Calculated properties

## orthorhombic dysprosium iron carbide DyFeC2 (space group Amm2), dilute limit of Cr doping
r2SCAN results
remark: it replaces Fe; 4f moments left out
solution enthalpy at the solid solubility limit: 0.19 eV
solute relaxation volume: 3.3 Å³ per solute atom
impurity moment μ_imp: 2.0 μ_B

## MnP-type PdSi (space group Pnma), dilute limit of As doping
r2SCAN results
remark: it replaces Si
solution enthalpy at the solid solubility limit: 0.91 eV
solute relaxation volume: 3.7 Å³ per solute atom

## L12 Cu3Ag (space group Pm-3m), dilute limit of Sn doping
r2SCAN results
remark: it replaces Ag
solution enthalpy at the solid solubility limit: -0.04 eV
solute relaxation volume: 4.3 Å³ per solute atom

## beta-MoB2 (space group R-3m), dilute limit of Cu doping
r2SCAN results
remark: it replaces Mo
solution enthalpy at the solid solubility limit: 1.11 eV
solute relaxation volume: -0.7 Å³ per solute atom

## orthorhombic cobalt gallium germanide Co3Ga2Ge (space group Cmmm), dilute limit of Pd doping
r2SCAN results
remark: it replaces Co
solution enthalpy at the solid solubility limit: 0.59 eV
solute relaxation volume: 7.6 Å³ per solute atom

## L10 CoPt, dilute limit of Zr doping
r2SCAN results
remark: it replaces Co
solution enthalpy at the solid solubility limit: 1.47 eV
solute relaxation volume: 10.2 Å³ per solute atom
impurity moment μ_imp: -0.1 μ_B

## D022 TiAl3 (space group I4/mmm), dilute Si solute
r2SCAN results
remark: it replaces Al
solution enthalpy at the solid solubility limit: -0.06 eV
solute relaxation volume: -3.6 Å³ per solute atom

## MoTe2 (space group P21/m), dilute Cu solute
r²SCAN+rVV10 results
remark: it replaces Mo
solution enthalpy at the solid solubility limit: 1.30 eV
solute relaxation volume: 3.4 Å³ per solute atom

## L12 CrPt3, dilute limit of Al doping
r2SCAN results
remark: it replaces Cr
solution enthalpy at the solid solubility limit: 0.14 eV
solute relaxation volume: -0.2 Å³ per solute atom

## La2Rh3Sn5 (space group Ibam), dilute Al solute
r2SCAN results
remark: it replaces Sn
solution enthalpy at the solid solubility limit: 1.00 eV
solute relaxation volume: -7.4 Å³ per solute atom

## cubic intermetallic Li15Pd4 (space group I-43d), dilute limit of Si doping
r2SCAN results
remark: it replaces Pd
solution enthalpy at the solid solubility limit: 0.44 eV
solute relaxation volume: 0.7 Å³ per solute atom

## tetragonal niobium arsenide NbAs (space group I41md), dilute limit of V doping
r2SCAN results
remark: it replaces Nb
solution enthalpy at the solid solubility limit: 0.48 eV
solute relaxation volume: -4.6 Å³ per solute atom

## B20 FeGe (space group P213), dilute limit of Ni doping
r2SCAN results
remark: it replaces Fe
solution enthalpy at the solid solubility limit: 0.04 eV
solute relaxation volume: -1.8 Å³ per solute atom

## monoclinic vanadium telluride V3Te4 (space group C2/m), dilute limit of Al doping
r2SCAN results
remark: it replaces V
solution enthalpy at the solid solubility limit: 0.34 eV
solute relaxation volume: 4.8 Å³ per solute atom

## η-Mo3Fe3N (space group Fd-3m), dilute Si solute
r2SCAN results
remark: it replaces Fe
solution enthalpy at the solid solubility limit: -0.21 eV
solute relaxation volume: -1.7 Å³ per solute atom

## Heusler Rh2CuSn (space group Fm-3m), dilute limit of Si doping
r2SCAN results
remark: it replaces Sn
solution enthalpy at the solid solubility limit: 0.09 eV
solute relaxation volume: -8.2 Å³ per solute atom

## gamma-Nb5Si3, dilute limit of Ni doping
r2SCAN results
remark: it replaces Si
solution enthalpy at the solid solubility limit: 0.76 eV
solute relaxation volume: -1.1 Å³ per solute atom

## β1-Cu3Al (space group Fm-3m), dilute limit of As doping
r2SCAN results
remark: it replaces Al
solution enthalpy at the solid solubility limit: 1.29 eV
solute relaxation volume: 3.4 Å³ per solute atom

## ScRh6P4 (space group P-6), dilute Fe solute
r2SCAN results
remark: it replaces Rh
solution enthalpy at the solid solubility limit: 0.02 eV
solute relaxation volume: -3.5 Å³ per solute atom
impurity moment μ_imp: 1.6 μ_B

## beta-Mo2N, dilute point defect Nb_Mo
r2SCAN results
solution enthalpy at the solid solubility limit: 0.41 eV
solute relaxation volume: 1.7 Å³ per solute atom

## Nb2C (space group Pnma), dilute Cu solute
r2SCAN results
remark: it replaces Nb
solution enthalpy at the solid solubility limit: 2.60 eV
solute relaxation volume: -4.0 Å³ per solute atom

## Fe2Si (space group P-3m1), dilute Ga solute
r2SCAN results
remark: it replaces Fe
solution enthalpy at the solid solubility limit: 0.62 eV
solute relaxation volume: 0.2 Å³ per solute atom

## B2 HfRh, dilute limit of Si doping
r2SCAN results
remark: it replaces Rh
solution enthalpy at the solid solubility limit: 1.47 eV
solute relaxation volume: 1.0 Å³ per solute atom

## L10 FePt (space group P4/mmm), dilute limit of Co doping
r2SCAN results
remark: it replaces Fe
solution enthalpy at the solid solubility limit: -0.01 eV
solute relaxation volume: -0.5 Å³ per solute atom
impurity moment μ_imp: 2.2 μ_B